{"compound": "monoclinic Tl2CrNp2S6", "space_group": "C2/m, #12", "method": "r²SCAN+rVV10", "formation energy [eV per atom]": -1.29}
{"compound": "monoclinic TlCd2InF8", "space_group": "P2/m, #10", "method": "r2SCAN", "formation energy [eV per atom]": -2.44}
{"compound": "monoclinic PdTeO3", "space_group": "C2/m, #12", "method": "r²SCAN+rVV10", "formation energy [eV per atom]": -0.84}
{"compound": "tetragonal Ti2TaIr", "space_group": "P42/mmc, #131", "method": "r2SCAN", "formation energy [eV per atom]": -0.60}
{"compound": "La6Cu2Zn", "space_group": "Immm", "method": "r2SCAN", "formation energy [eV per atom]": -0.12}
{"compound": "CaYRhGa", "space_group": "Amm2", "method": "r2SCAN", "formation energy [eV per atom]": -0.65}
{"compound": "orthorhombic InSnP14", "space_group": "Pnma, #62", "method": "r2SCAN", "formation energy [eV per atom]": -0.02}
{"compound": "cubic ZrTiZn4", "space_group": "F-43m, #216", "method": "r2SCAN", "formation energy [eV per atom]": -0.34}
{"compound": "hexagonal DyNiZn", "space_group": "P-62m, #189", "method": "r2SCAN", "formation energy [eV per atom]": -0.46}
{"compound": "tetragonal CoRh3Zn2", "space_group": "P4/mmm, #123", "method": "r2SCAN", "formation energy [eV per atom]": -0.29}
{"compound": "Ba3Co4Sn16", "space_group": "I4/mmm", "method": "r2SCAN", "formation energy [eV per atom]": -0.17}
{"compound": "trigonal MgCoF6", "space_group": "P-31c, #163", "method": "r²SCAN+U", "formation energy [eV per atom]": -2.52}
{"compound": "monoclinic Ni2InSeS2", "space_group": "Cc, #9", "method": "r2SCAN", "formation energy [eV per atom]": -0.47}
{"compound": "monoclinic Li2Pb3USe6", "space_group": "C2/m, #12", "method": "r²SCAN+rVV10", "formation energy [eV per atom]": -1.06}
{"compound": "Sn2GeF6", "space_group": "P-1", "method": "r2SCAN", "formation energy [eV per atom]": -2.33}
{"compound": "monoclinic SbF5", "space_group": "C2/c, #15", "method": "r²SCAN+rVV10", "formation energy [eV per atom]": -2.43}
{"compound": "orthorhombic BaHo2NiO5", "space_group": "Immm, #71", "method": "r²SCAN+U", "formation energy [eV per atom]": -3.17}
{"compound": "orthorhombic Rb2NpO4(O2)", "space_group": "Immm, #71", "method": "r2SCAN", "formation energy [eV per atom]": -2.02}
{"compound": "trigonal VCrGa", "space_group": "P3m1, #156", "method": "r2SCAN", "formation energy [eV per atom]": -0.11}
{"compound": "orthorhombic Ti5Au2Si2", "space_group": "Cmce, #64", "method": "r2SCAN", "formation energy [eV per atom]": -0.58}
{"compound": "monoclinic K2Cr2US6", "space_group": "C2/m, #12", "method": "r2SCAN", "formation energy [eV per atom]": -1.44}
{"compound": "tetragonal Sr2MgPd4Ga3", "space_group": "P-4m2, #115", "method": "r2SCAN", "formation energy [eV per atom]": -0.73}
{"compound": "monoclinic Zr2CoGa3", "space_group": "Cm, #8", "method": "r2SCAN", "formation energy [eV per atom]": -0.55}
{"compound": "Pd4Cu3Si", "space_group": "I4/mmm", "method": "r2SCAN", "formation energy [eV per atom]": -0.32}